Calculated properties

| Compound | Space group | Case | Functional | Reciprocal of the direction-averaged inverse hole effective mass [mₑ] | Strain energy Es [meV atom⁻¹] | Direction-averaged in-plane stress σip (positive for tension) [GPa] |
|---|---|---|---|---|---|---|
| AgCuY2Se4 | #6 | ε_biax = -2.4% in the (001) plane | PBEsol | 0.306 | 9.750 | -2.729 |